{"formula": "AgCuCdGeSe₂S₂", "sg": "C2", "xc": "vdW-DF2", "mixing energy relative to AgCuCdGeSe₄ and AgCuCdGeS₄ in the I4̄ structure [meV per atom]": 4.189}